Computed values

Within transition-state theory on r2SCAN+rVV10, H2 adsorbed on a full inhibitor layer of hexanethiol (bound by HexSH → C6H13* + S* + ½ H2; 2.6 per nm²) on bare Mo(110) (1.54 nm² cell) (remark: this method missed its lab check on layers' densities and losses) is found to have a log10 A (s⁻¹), molecular desorption, 250 °C of 12.3, a decadic logarithm of the molecular desorption rate constant in s⁻¹ at 150 °C of 12.6, a decadic logarithm of the molecular desorption rate constant in s⁻¹ at 250 °C of 12.6, a decadic logarithm of the molecular desorption rate constant in s⁻¹ at 350 °C of 12.6 and a decadic logarithm of the molecular desorption rate constant in s⁻¹ at 450 °C of 12.5.
H2 adsorbed on a full inhibitor layer of (dimethylamino)trimethylsilane (bound by SiMe3(NMe2) + H* → SiC3H9* + C2H7N; 2.0 per nm²) on β-Si3N4(0001) surface terminated with 6.0 OH nm⁻² and 6.0 NH nm⁻² (1.50 nm² periodic slab model) was studied in transition-state theory on r2SCAN+rVV10 (remark: this method missed its lab check on layers' densities and losses; the slab has a lower form), where its log10 A (s⁻¹), molecular desorption, 250 °C equals 11.6, its decadic logarithm of the molecular desorption rate constant in s⁻¹ at 150 °C equals 12.4, its decadic logarithm of the molecular desorption rate constant in s⁻¹ at 250 °C equals 12.3, its decadic logarithm of the molecular desorption rate constant in s⁻¹ at 350 °C equals 12.1 and its decadic logarithm of the molecular desorption rate constant in s⁻¹ at 450 °C equals 12.0.
Within transition-state theory on r2SCAN+rVV10, H2 adsorbed on AlN(0001), with NH2 on three in four of the top Al atoms and NH3 on the rest, carrying the product of Mo(CO)6 → Mo(CO)5* + CO (1.00 nm² periodic slab model) (remark: not checked against measurements; the polar slab has an unscreened field) is found to have a log10 A (s⁻¹), molecular desorption, 250 °C of 11.9, a decadic logarithm of the molecular desorption rate constant in s⁻¹ at 150 °C of 12.0, a decadic logarithm of the molecular desorption rate constant in s⁻¹ at 250 °C of 12.0, a decadic logarithm of the molecular desorption rate constant in s⁻¹ at 350 °C of 12.0 and a decadic logarithm of the molecular desorption rate constant in s⁻¹ at 450 °C of 11.9.
H2 adsorbed on product surface of O-H* + MoOCl4 → O-MoOCl3* + HCl on methylated amorphous SiO2 (a model for SiOCH with 2.8 Si-CH3 and 1.4 OH per square nanometer) (1.45 nm² periodic slab model) was studied in transition-state theory on r2SCAN+rVV10 (remark: not checked against measurements; one patch of a glass that a learned potential made; the reference surface relaxed to a lower form; the slab may have a lower form), where its log10 A (s⁻¹), molecular desorption, 250 °C equals 12.4, its decadic logarithm of the molecular desorption rate constant in s⁻¹ at 150 °C equals 12.6, its decadic logarithm of the molecular desorption rate constant in s⁻¹ at 250 °C equals 12.6, its decadic logarithm of the molecular desorption rate constant in s⁻¹ at 350 °C equals 12.6 and its decadic logarithm of the molecular desorption rate constant in s⁻¹ at 450 °C equals 12.5.